compound & space group & case & functional & film's refractive index n at 365 nm & film's extinction coefficient k at 365 nm \\
\hline
NaCrSe$_{2}$ & R$\bar{3}$m, no. 166 & gap: G0W0, wavelength: 365, period: 100, width: 30, height: 150 & r2SCAN with the gap of VASP's G0W0 from r2SCAN, with independent particles & 2.86 & 1.28 \\
chalcopyrite ZnGeSb$_{2}$ & - & gap: own, wavelength: 365, period: 100, width: 30, height: 150 & r2SCAN, with independent particles & 3.55 & 2.43 \\
TiCuSiAs & P4/nmm, no. 129 & gap: HSE06, wavelength: 365, period: 100, width: 30, height: 150 & PBEsol, with independent particles & 3.06 & 2.83 \\
Mg3Ni2O4(O2) & C2/m & gap: own, wavelength: 365, period: 100, width: 30, height: 150 & r2SCAN, with independent particles & 2.16 & 0.64 \\